Calculated properties

Task: estimate the r2SCAN result for MnNi7 [Fm-3m].
Answer: states at the Fermi level 0.92 per eV per atom

Task: estimate the r2SCAN result for Ga2 La4 Si5 [P2/m].
Answer: states at the Fermi level 0.34 per eV per atom

Q: What does r2SCAN give for CuAuSb4 [P21/c]?
A: The states at the Fermi level is 0.39 per eV per atom.

Task: estimate the r2SCAN result for Au4 Mg5 [P6$_{3}$/mcm].
Answer: states at the Fermi level 0.26 per eV per atom